## ThVO4 (Cmc21)
HSE06 results
Young's modulus E from the HSE06 hybrid functional: 203 GPa
shear modulus calculated with the HSE06 hybrid functional: 80 GPa
bulk modulus (K): 146 GPa

## CuGaAl2PN5 (P1)
r²SCAN results
bulk modulus B0: 208 GPa